r²SCAN+rVV10 gives antipolar orthorhombic Pbca HfO2 with cation fractions of 6.25% silicon and 6.25% cerium (0 GPa, Hf28Si2Ce2O64 quasirandom supercell, single configuration) an effective coordination number around Si of 4.3, an average first-shell bond length of Si of 1.723 Å, an effective coordination number around Hf of 6.7, an average first-shell bond length of Hf of 2.131 Å, an effective coordination number around Ce of 6.7 and an average first-shell bond length of Ce of 2.260 Å.

r²SCAN+rVV10 gives monoclinic P21/c Hf0.5Zr0.5O2 co-doped with Si (3.12%) and Ce (3.12%) on the cation sublattice (0 GPa, Hf15Zr15SiCeO64 quasirandom supercell, single configuration) an effective coordination number around Si of 4.0, an average first-shell bond length of Si of 1.672 Å, an effective coordination number around Hf of 6.6, an average first-shell bond length of Hf of 2.127 Å, an effective coordination number around Zr of 6.6 and an average first-shell bond length of Zr of 2.134 Å.